crystal & symmetry & functional & electron band mass [m_0] \\
\hline
Ca2ZrSnS6 & P21/c & GLLB-SC & 0.57 \\